1. loss of H⁺ from [MoO₂(C₃H₂O₄)(OH)(H₂O)]⁻ to give [MoO₃(C₃H₂O₄)(H₂O)]²⁻ in aqueous solution, ligand, in any protonation state: malonate: PBE0-D3(BJ)/SMD//B3LYP-D4 with no outer waters and a literature proton hydration energy (remark: the same calculation in ωB97M-V/SMD missed its lab check; the method's mean absolute error on like measurements is 4.1 log units) pK_a at 25 °C 7.5
2. rock salt-type Al₀.₆₇Sc₀.₃₃N:La (4.17% of cations), σ = 0, single SQS configuration, Al₃₀Sc₁₆La₂N₄₈: r²SCAN (remark: the same calculation in r2SCAN+rVV10 missed its lab check) ΔE relative to wurtzite 262.0 meV per formula unit
3. amorphous InGaZnO_x (In/Ga/Zn molar ratio 3/1/2), O atom (neighbours Zn at 1.93 Å (which has 4 O), Zn at 2.11 Å (4 O), In at 2.18 Å (5 O), In at 2.33 Å (5 O); 2.49 Å from the defect) at an O vacancy (charge +2; the missing O was bonded to 1 In and 3 Zn; nearest metals Zn at 2.2 Å, In at 2.3 Å, Zn at 2.5 Å, Zn at 2.5 Å and Zn at 3.4 Å): LAK on r2SCAN geometries (remark: such values missed their lab check; a learned potential made the glass) oxygen-17 quadrupolar coupling C_Q 2.36 MHz, EFG asymmetry parameter η 0.64
4. the first transition state in the aqueous cleavage of the In-O bond of In(OH)2(H2O)-OIn(OH)2(H2O) (a cluster model of In2O3) by oxalic acid, 3 further explicit waters, etchant at 1 mol/L, a path on which the metal first binds the new group; at this point: In-O forms: B3LYP-D4/C-PCM In–O(leaving group) distance 2.124 angstrom, imaginary frequency magnitude 90 cm⁻¹, In···O distance for the bond being formed 2.992 angstrom, ∠(incoming group···central atom–leaving group) 84 °
5. the gas-phase dissociative electron attachment e⁻ + TiCl2(NH2)2 → TiCl(NH2)2⁻ + Cl: ωB97M-V//ωB97X-D3(BJ) (remark: not checked against measurements; unsure, as CCSD(T) disagrees; a ground state's spin is unsure) thermochemical reaction threshold ΔE(0 K) 3.51 eV
6. amorphous InGaZnO_x (In/Ga/Zn molar ratio 5/1/6), O atom (bonded to 2 In and 2 Zn; 2.95 Å from the defect) at an O vacancy (charge 0; the missing O was bonded to 2 In, 1 Ga and 1 Zn; nearest metals Ga at 1.6 Å, In at 1.8 Å, Zn at 2.3 Å, In at 2.7 Å and In at 3.5 Å): r²SCAN (remark: such values missed their lab check; a learned potential made the glass) oxygen-17 quadrupolar coupling C_Q 2.76 MHz, EFG asymmetry parameter η 0.59
7. aqueous Ga–N oxidation reaction between H₂O₂ and the Ga(OH)₂(H₂O)–NH₂ molecular cluster model of GaN, explicit solvation by 3 extra waters, 1 molar etchant, oxidation in more than one elementary step: LC-ωPBE-D3(BJ)/SMD//B3LYP-D4 (remark: this method missed its lab check; includes the metal's uptake of water; the metal may hold too few waters) Gibbs free energy of the reactant complex relative to the separated reactants at 25 °C 10.1 kJ/mol, ΔG_TS1 vs. isolated reactants (Ga–O bond making plus 2 H transfers, T = 25 °C) 62.8 kJ/mol, relative Gibbs energy ΔG of the intermediate (bond uncleaved, incoming non-water group bound to the metal, 25 °C, separated reactants as zero) 19.9 kJ/mol, Gibbs free energy change from the free reactants to the second transition state (N–O bond forms as the Ga–N and O–O bonds break and hydrogen is transferred) at 25 °C 188.4 kJ/mol, ΔG of the product complex vs. separated reactants (25 °C) -74.9 kJ/mol
8. non-crystalline InGaZnO₄ formed by cooling at 3 kelvin per picosecond, In atom (bonded to 5 O and 1 H; to 6 O without the defect; 2.04 Å from the defect) at an O vacancy holding two H (charge +2; as one H on metal and a hydroxyl; the missing O was bonded to 2 In and 1 Ga; nearest metals Ga at 1.9 Å, In at 2.0 Å, In at 2.3 Å, Ga at 3.3 Å and Zn at 3.6 Å): LAK on r2SCAN geometries (remark: such values missed their lab check, which had only other elements; a learned potential made the glass; the sign means little, as η is near 1) QCC C_Q for In-115 155 MHz
9. Si(110), with one H on each top Si atom, etch step (*Si)(*SiH)2SiH + HF(g) + H2O(g) → (*Si)(*SiH)SiHF + *SiH2 + H2O(g) (HF breaking the Si-Si chain bond, with H2O as the proton's relay), 1.25 nm² cell: r2SCAN+rVV10 transition-state imaginary frequency ν‡ (lower limit) 1019 cm⁻¹
10. gas-phase reaction BHMe2 → BMe2 + H: CCSD(T)//PBE0-D3(BJ) (remark: not checked against measurements) BDE at 298 K 433.7 kJ/mol
11. α-cristobalite SiO2(101) with 4.9 single silanols per nm², band of the Si-O stretch of OH bonded to Si (mixed with the motion of the slab's own bonds; one mode per cell) at the reacting site after the step O-HfCl3* + H2S → O-HfCl2(SH)* + HCl (earlier: HfCl4 binds at O-H and loses Cl as HCl), 1.6 nm² cell: r2SCAN+rVV10 (remark: not checked against measurements; the product may have lower forms) IR intensity per cell with the field normal to the surface 53 km/mol
12. gaseous AlH(NMe2)2, name: bis(dimethylamido)hydridoaluminium: r2SCAN-D4//ωB97X-D3(BJ) (remark: not checked against measurements) adiabatic IP 7.37 eV